DFT results

We ran ωB97M-V//ωB97X-D3(BJ) on gaseous MoCl3(NEtMe)⁻ (quartet, anion of: trichloro(ethylmethylamido)molybdenum) and found that its doublet-state electronic energy with respect to the quartet state is 0.39 eV.
When gaseous MoCl3Br⁻ (quartet, anion of: bromotrichloromolybdenum) is calculated with B2GP-PLYP-D3(BJ)//ωB97X-D3(BJ) (remark: the doublet is spin-contaminated, so the true gap may differ much), the doublet-state electronic energy with respect to the quartet state is 0.48 eV.
When gaseous MoO(NH2) (name: amidooxomolybdenum) is calculated with r2SCAN-D4//ωB97X-D3(BJ) (remark: the doublet is spin-contaminated, so the true gap may differ much), the doublet-state electronic energy with respect to the quartet state is 0.51 eV.
We ran ωB97M-V//ωB97X-D3(BJ) on gaseous Fe(CO)3(OH2)⁺ (quartet, cation of: aquatricarbonyliron) (remark: a ground state's spin is unsure) and found that its doublet-state electronic energy with respect to the quartet state is 0.27 eV.
We ran r2SCAN-D4//ωB97X-D3(BJ) on gaseous NiOF (name: fluorooxonickel) (remark: the doublet is spin-contaminated, so the true gap may differ much) and found that its doublet-state electronic energy with respect to the quartet state is 0.56 eV.
We ran B2GP-PLYP-D3(BJ)//ωB97X-D3(BJ) on gaseous MoF(OH)⁺ (quartet, cation of: fluoro(hydroxo)molybdenum) (remark: the doublet is spin-contaminated, so the true gap may differ much) and found that its doublet-state electronic energy with respect to the quartet state is 0.43 eV.
We ran PBE0-D3(BJ)//ωB97X-D3(BJ) on gaseous MoCl4(PMe3)⁻ (quartet, anion of: tetrachloro(trimethylphosphine)molybdenum) (remark: the doublet is spin-contaminated, so the true gap may differ much) and found that its doublet-state electronic energy with respect to the quartet state is 0.52 eV.
We ran B2GP-PLYP-D3(BJ)//ωB97X-D3(BJ) on gaseous NBr⁻ (quartet, in loosely held pieces, anion of: nitrogen monobromide) and found that its doublet-state electronic energy with respect to the quartet state is 0.41 eV.